gaseous In(allyl)Me, name: (allyl)(methyl)indium
functional: CCSD(T)//ωB97X-D3(BJ)
remark: not checked against measurements
first vertical ionization energy: 6.67 eV
adiabatic ionization energy: 5.91 eV
vertical first electron affinity: 1.19 eV

molybdenum monocarbide (P-6m2), Ru_C
functional: optB86b-vdW on r2SCAN geometries
remark: not checked against measurements; may not be converged with the cell's size
heat of solution of ruthenium (references: bulk Ru, diamond-phase carbon): 6.91 eV